DFT results

crystal & space group & system & method & remark & energy difference ΔE with respect to the Cmc21 phase [meV/atom] \\
\hline
MoP2 & Pa-3, no. 205 & - & PBEsol+SOC & doubtful: it includes the strain energy of another functional's geometry & 870.4 \\
SiSe & P63mc, no. 186 & - & RPA@r2SCAN & - & 676.3 \\
SiTe & Cmc21 & started as P21 & RPA@r2SCAN & - & 0.020 \\